First-principles data

Li4Sr4Bi3Sb (I4mm), +1.5% uniaxial strain along [100], other dimensions held | BLYP+D3(BJ) (remark: doubtful) | orientationally averaged effective hole mass (harmonic average): 0.198 m_e
Mg3Cd2ZnSe6 (P-4m2) | GLLB-SC | orientationally averaged effective hole mass (harmonic average): 0.481 m_e
ScGeNO₂ (I2₁2₁2₁), using the ScHfNO₂ cell parameters | TM | orientationally averaged effective hole mass (harmonic average): 1.315 m_e
B8 magnesium telluride, (0001)-plane biaxial strain: +4.5%, cell clamped out of plane | LDA | orientationally averaged effective hole mass (harmonic average): 0.217 m_e | energy relative to the unstrained structure: 36.98 meV atom⁻¹ | average in-plane normal stress (+ tensile, − compressive): 4.697 GPa
C2H6Mg (P21/c) | SCAN+rVV10 | orientationally averaged effective hole mass (harmonic average): 2.655 m_e
NaBiTi₂O₆ (BNT) (R3), (0001)-plane biaxial strain: +2.4%, cell clamped out of plane | PBEsol | orientationally averaged effective hole mass (harmonic average): 6.269 m_e | energy relative to the unstrained structure: 13.57 meV atom⁻¹ | average in-plane normal stress (+ tensile, − compressive): 7.657 GPa
LiTiRhSn (F4̄3m) | M06-SX (remark: doubtful) | orientationally averaged effective hole mass (harmonic average): 0.794 m_e
Cd₂HfZrN₄ (P2/m) | HSE06 (remark: doubtful) | orientationally averaged effective hole mass (harmonic average): 0.569 m_e
F (elemental fluorine) (Fmmm), under 6 GPa | LDA | orientationally averaged effective hole mass (harmonic average): 1.148 m_e
KLiZn₃O₄ (Cm), +1% equibiaxial strain in (001) | r2SCAN | orientationally averaged effective hole mass (harmonic average): 1.038 m_e | energy relative to the unstrained structure: 0.939 meV atom⁻¹ | average in-plane normal stress (+ tensile, − compressive): 1.350 GPa
YSc₃In₂N₆ (Amm2), -2.4% equibiaxial strain in (001) | AM05 (remark: doubtful) | orientationally averaged effective hole mass (harmonic average): 0.634 m_e
alpha-trilithium nitride, +1.2% equibiaxial strain in (0001) | PBEsol | orientationally averaged effective hole mass (harmonic average): 1.348 m_e | energy relative to the unstrained structure: 1.100 meV atom⁻¹ | average in-plane normal stress (+ tensile, − compressive): 1.811 GPa
Ti₂PdS₆ (P1̄) | HSE06+D3 (remark: doubtful) | orientationally averaged effective hole mass (harmonic average): 1.022 m_e
Ga₂Te₅ (digallium pentatelluride) (Cmc2₁) | rev-vdW-DF2 (remark: doubtful) | orientationally averaged effective hole mass (harmonic average): 0.311 m_e
Cu₃AgAl₄O₈ (R3̄m) | HSE06 (remark: doubtful) | orientationally averaged effective hole mass (harmonic average): 1.038 m_e
rhombohedral lanthanum gallium oxide (R3̄c), strained +3.6% in shear between [0001] and [11̄00] | WC | orientationally averaged effective hole mass (harmonic average): 1.287 m_e
CSe₂ (carbon diselenide) (Pa3̄), under 2 GPa | LDA | orientationally averaged effective hole mass (harmonic average): 0.657 m_e
MgCdHg₄S₆ (Cm) | PBEsol | orientationally averaged effective hole mass (harmonic average): 0.161 m_e
Nb₂Co₂GaP (I4̄2d) | r2SCAN | orientationally averaged effective hole mass (harmonic average): 0.374 m_e
RbKTiCl₆ (I4̄) | LDA (remark: doubtful) | orientationally averaged effective hole mass (harmonic average): 1.476 m_e
C4Br2F6Te (C2/c), on the lattice of C4Cl2F6Te | AM05 (remark: doubtful) | orientationally averaged effective hole mass (harmonic average): 2.016 m_e
CH3BrClF (Pnma) | LDA | orientationally averaged effective hole mass (harmonic average): 1.665 m_e
NaAlAg2Cl6 (R3), at 6 GPa | HLE17 | orientationally averaged effective hole mass (harmonic average): 2.850 m_e
In₂SeS (P6̄m2) | r2SCAN+D4 | orientationally averaged effective hole mass (harmonic average): 0.294 m_e
Hf₃GeO₈ (Cmmm) | PBEsol (remark: doubtful) | orientationally averaged effective hole mass (harmonic average): 0.785 m_e
CaPbHgO2Cl2 (Cm) | WC (remark: doubtful) | orientationally averaged effective hole mass (harmonic average): 1.563 m_e
Be2Zn5S7 (R3m), +3% biaxial strain in the (0001) plane, other dimensions held | PBEsol | orientationally averaged effective hole mass (harmonic average): 0.528 m_e | energy relative to the unstrained structure: 17.25 meV atom⁻¹ | average in-plane normal stress (+ tensile, − compressive): 5.074 GPa
Cd₆S₅Te (R3) | PBEsol | orientationally averaged effective hole mass (harmonic average): 0.308 m_e
RhSeBr (P3m1) | LDA (remark: doubtful) | orientationally averaged effective hole mass (harmonic average): 0.836 m_e
GeH₃Cl (monochlorogermane) (Cmc2₁), +1% equibiaxial strain in (001) | LDA (remark: doubtful) | orientationally averaged effective hole mass (harmonic average): 1.546 m_e
C₁₀HgMn₂O₁₀ (P1̄), under 3 GPa | r2SCAN+rVV10 | orientationally averaged effective hole mass (harmonic average): 2.904 m_e
MgZrO₃ (magnesium zirconium trioxide) (P4mm) | r2SCAN+rVV10 (remark: doubtful) | orientationally averaged effective hole mass (harmonic average): 1.514 m_e